Calculated properties

Co$_2$AgPd intermetallic (P2/m), +1% uniaxial strain along [001], other dimensions held
functional: DFT (PBEsol)
density of states within about 0.2 eV of the Fermi level: 1.213 states/eV per atom
mean Fermi velocity: 2.731 10⁵ m/s
spin polarisation near the Fermi level: -74.85 %
largest spin moment on one atom: 1.818 μB
energy relative to the unstrained cell: 1.182 meV/atom
uniaxial stress, positive in tension: 2.961 GPa

WMoC2 (Pmm2), +1.12% shear strain between [100] and [010]
functional: DFT (PBEsol)
density of states within about 0.2 eV of the Fermi level: 0.186 states/eV per atom
mean Fermi velocity: 5.061 10⁵ m/s
energy relative to the unstrained cell: 1.204 meV/atom
shear stress: 3.348 GPa

PbSiCSn (R3m)
functional: r²SCAN+rVV10
density of states within about 0.2 eV of the Fermi level: 0.346 states/eV per atom
mean Fermi velocity: 8.579 10⁵ m/s

Sn2CGe (Pmn21)
functional: PBE+D3
density of states within about 0.2 eV of the Fermi level: 0.085 states/eV per atom